Simulation summary

r2SCAN gives LiBaSb (space group P6$_3$/mmc) a volumetric heat capacity at 298 K in the harmonic approximation (r2SCAN) of 1.21 MJ/(m³·K).